DFT results

Within GGA-PBE, a neutral Sn vacancy in HfSnTe4 [I-4] (under -1.2% of biaxial strain in the (001) plane, 30-atom cell, from the pure elements) is found to have a formation energy E_f of 1.21 eV.

A neutral Ge monovacancy (next to 2 Ge and 2 Si) in monoclinic Ge5Si [No. 8] (30-atom simulation cell) was studied in DFT-LDA (remark: doubtful), where its net spin magnetization integrated over the cell equals 0.017 μB.